H-saturated Si(100)-2×1 (two H per dimer, one on each Si), band of the bend of SiH bonded to three Si (2 modes per cell) at the reacting site before the step Si-H* + HfCl4 → Si-HfCl3* + HCl, 1.2 nm² cell; DFT-PBEsol (remark: not checked against measurements; rough, from few k-points); integrated IR absorption intensity per cell, summed over both in-plane polarisations: 580 km/mol